Calculated properties

| compound | symmetry | method | volume [Å³ per atom] |
|---|---|---|---|
| cubic Sr2PdAg | #225 | r2SCAN | 27.3 |